Calculated properties

Calculations on In-doped rocksalt GaN with 4.17% of the cation sites substituted (zero external stress, random alloy modelled by one Ga46In2N48 SQS) with r2SCAN (remark: the same calculation in r2SCAN+rVV10 missed its lab check) yield an energy relative to the wurtzite-type (B4) structure of 932.1 meV per formula unit.
With HSE06, we obtain for interstitial oxygen in amorphous InGaZnO4 (at a site where it rests at charge 0 as a peroxide ion, with O bonded to Ga at 1.84 Å, In at 2.18 Å, and O bonded to Zn at 1.98 Å, Zn at 2.02 Å, Fermi level at the conduction band minimum, against ½O2) (remark: a learned potential made the glass; not checked against measurements, and a related check on crystals missed; one site in one model) an E^f (q = 0) of 1.04 eV and an E^f (q = -2) of -0.94 eV.
Calculations on the reaction CH3OH* → CH2OH* + H* on Ir(111) precovered with 3.9 F per nm² (1.03 nm² cell) with rev-vdW-DF2 (remark: this method missed its lab check on clean surfaces' barriers) yield an activation barrier relative to the adsorbed reactant of 0.80 eV, an activation energy of the reverse reaction from the separately adsorbed products of 0.83 eV and a coverage-induced shift of the transition-state energy from its clean-surface value, both relative to the gas phase of -0.76 eV.
With a mean-field microkinetic model on r2SCAN+rVV10//rev-vdW-DF2 (worse than guessing on published processes), we obtain for Mo deposition on an Mo(321) substrate by thermal ALD with sequential exposures to MoO2Br2 and then Si2H6 (doses: 10 Pa for 2 s then 100 Pa for 10 s, with 5 s purges) (remark: this model missed its lab check; every site acts as a step edge in the model; some by-products' volatility is assumed; saturation is unsure, as dense layers rebuild the surface; no growth of Mo, with solid SiO2 favoured; that may be false, as this functional puts deposition too far uphill) a net Mo loading per cycle at T = 100 °C of 0.00 atoms/nm², a net Mo loading per cycle at T = 200 °C of 0.00 atoms/nm², a net Mo loading per cycle at T = 300 °C of 0.00 atoms/nm² and a net Mo loading per cycle at T = 400 °C of 0.00 atoms/nm².
Calculations on the reaction [C6H15O3Si]* + Ru(EtCp)2 → EtCp* + [C6H15O3Si]Ru(EtCp)* (Ru(EtCp)2 = bis(ethylcyclopentadienyl)ruthenium) at a full inhibitor layer of trimethoxy(propyl)silane (bound by Si(nPr)(OMe)3 → SiC6H15O3* + ½ H2; 1.9 per nm²) on pristine Ru(0001) (1.57 nm² periodic slab model) with r2SCAN+rVV10 (remark: not checked against measurements; a higher saddle may lie on the way) yield a ΔETS (vs. separated reactants) of 3.05 eV and a surface reaction barrier starting from the adsorbed state of 3.91 eV.
With r2SCAN, we obtain for polar orthorhombic (Pca21) ZrO2 with Sn on 3.12% of the cation sites (zero external stress, one special quasi-random Zr31SnO64 cell, domain-wall-free switching with interchange of the spacer and polar layers) (remark: not checked against measurements) an energy difference between the reversed and initial states at fixed dopant positions of -0.1 meV per formula unit and a Ps along c (ΔP/2) of 50.3 μC/cm2.
Calculations on the reaction Rh(EtCp)(cod)* → Rh(cyclo[CH2CH2CHCHCH2CHCHCH])(EtCp)* + H* on Rh(211) (cod: 1,5-cyclooctadiene) with optB88-vdW//rev-vdW-DF2 (remark: the same calculation in rev-vdW-DF2 missed its lab check; the barrier may be far too high, as the path may not begin at the reactant's lowest pose) yield an activation barrier relative to the adsorbed reactant of 0.83 eV and an Ea,app (from the gas-phase reactant) of -2.34 eV.
With HSE06, we obtain for interstitial H near the interface of Al2O3 on As-terminated In0.5Ga0.5As(001) (0.3 Å into the amorphous Al2O3 from interface 2, the lower As-terminated (001) face of In0.5Ga0.5As against Al2O3, bonded to 1 O at charge +1, bonded to 2 Al at charge -1) (remark: one site in one model) a net magnetic moment (spin only) in charge state +1 of 0.00 μ_B, a d(H–O), shortest bond of the H atom, q = +1 of 0.965 Å and a net atomic charge on the H atom from IAO population analysis, charge state +1 of 0.40 e.